r2SCAN+rVV10 predicts that the band of the O-H stretch of OH bonded to Hf (one mode per cell) at the reacting site after the step (O)2Hf(NEtMe)2* + H2O → (O)2Hf(NEtMe)(OH)* + HNEtMe (earlier: Hf(NEtMe)4 binds at O-H and loses NEtMe as HNEtMe, then the grafted group loses NEtMe as HNEtMe to another O-H) on a-SiO2 (4.1 OH/nm²) (1.5 nm² cell) (remark: one small patch, and a learned potential made the glass; the product may have lower forms) has an average length of the stretching bonds of 0.955 Å and a Cartesian harmonic force constant k coupling the two atoms along their bond of 52.7 eV/Å².
PBEsol predicts that the band of the Hf-N stretch of NH2 bonded to Hf (the higher in wavenumber of 2 such; one mode per cell) at the reacting site after the step N-HfCl2(NH2)* + NH3 → N-HfCl(NH2)2* + HCl (earlier: HfCl4 binds at N-H and loses Cl as HCl, then NH3 replaces the grafted group's Cl with NH2, releasing HCl) on NH2/NH-terminated β-Si3N4(0001) (6.0 NH2 nm⁻², 6.0 NH nm⁻²) (1.5 nm² cell) (remark: the product may have lower forms) has an average length of the stretching bonds of 2.077 Å.
PBEsol predicts that the band of the C-C stretch of CH3 bonded to C (mixed with the rock of CH3 bonded to C; the highest in wavenumber of 3 such; 3 modes per cell) at the reacting site after the step Hf(NEtMe)4 → Hf(NEtMe)3* + NEtMe* on bare Si(100), with buckled dimers (p(2×2)) (1.2 nm² cell) (remark: the product may have lower forms) has an average length of the stretching bonds of 1.519 Å.